{"compound": "tetragonal Y3Ru2Au", "space_group": "P4/mmm", "system": "substitutional Cu on the Au site, 1 in every 4 substituted", "method": "PBEsol", "ΔE_sub [eV]": 1.30}
{"compound": "Cd3Zn3S4Te2", "space_group": "Cm", "system": "neutral Cd-on-Te antisite (next to 1 Cd and 3 Zn), 36-atom cell, from the pure elements", "method": "PBEsol", "E_form [eV]": 1.95}
{"compound": "monoclinic As2Te5", "space_group": "C2/m", "system": "neutral As vacancy, 35-atom simulation cell, As-rich chemical potentials", "method": "r2SCAN+D3(BJ)", "E_form [eV]": 0.97}
{"compound": "rhombohedral Cu4Zn3", "space_group": "R-3", "system": "substitutional Cd on the Zn site, 1 in every 12 substituted", "method": "r2SCAN", "lattice parameter a [angstrom]": 10.95, "length of lattice vector c [angstrom]": 5.068, "average bond length at the dopant site (8 nearest neighbors) [angstrom]": 2.658, "ΔV_atom/V_atom [%]": 1.987}
{"compound": "wolframite-type ScNbO4", "space_group": "P2/c", "system": "Mn substituting for Sc, 1 in 4", "method": "PBEsol", "total magnetization of the cell [Bohr magnetons]": 4, "highest spin magnetic moment among all atomic sites [Bohr magnetons]": 3.273}
{"compound": "orthorhombic GeSi3C3Sn", "space_group": "Amm2", "method": "PET-OMat-S (machine-learned potential)", "mean atomic volume [Å³ per atom]": 14.3}
{"compound": "Pt2CuZn", "space_group": "I4/mmm", "system": "(100) surface, 5.9 Å film", "method": "r2SCAN+SOC", "work function [eV]": 5.07}
{"compound": "Fe4PtPd2Ni3", "space_group": "P4mm", "method": "HSE06", "calculated band-gap energy [eV]": 0.00}
{"compound": "hexagonal MgYPt2P2", "space_group": "P6_3/mmc", "method": "r2SCAN", "lattice parameter a [angstrom]": 4.019, "length of lattice vector c [angstrom]": 15.12}
{"compound": "orthorhombic FeIrB", "space_group": "Fdd2", "system": "neutral B vacancy, 24 atoms per supercell, pure elements as reference", "method": "HSE06", "remark": "doubtful: it includes the strain energy of another functional's geometry", "E_form [eV]": 1.23}
{"compound": "orthorhombic In3PAs2", "space_group": "Imm2", "system": "(100) facet, 8.5 Å thick film", "method": "HSE06", "CBM depth below vacuum [eV]": 3.73}
{"compound": "hexagonal CuCNS", "space_group": "P6_3mc", "system": "substitutional Ti on the Cu site, 1 in every 8 substituted", "method": "PBEsol", "ΔE_sub [eV]": 0.89}
{"compound": "monoclinic Ge2ZrF8", "space_group": "C2/m", "system": "ultrathin sheet, number of layers: 2", "method": "r2SCAN+rVV10", "remark": "doubtful", "electron effective mass [m0]": 4.35}
{"compound": "monoclinic In3Ga2Te5", "space_group": "C2/m", "method": "r2SCAN", "lattice parameter a [angstrom]": 14.25, "cell parameter along the b axis [angstrom]": 4.309, "length of lattice vector c [angstrom]": 10.60}
{"compound": "Hf2Ta2Se7Te", "space_group": "Pm", "system": "neutral Ta interstitial, 24-atom cell", "method": "r2SCAN+D3(BJ)", "maximum host-atom displacement [angstrom]": 0.499}
{"compound": "monoclinic TiSn2TaSe8", "space_group": "C2/m", "system": "neutral Se vacancy (site 1 of 4), 24 atoms per supercell, pure elements as reference", "method": "SCAN+rVV10", "remark": "doubtful: it includes the strain energy of another functional's geometry", "E_form [eV]": 1.41}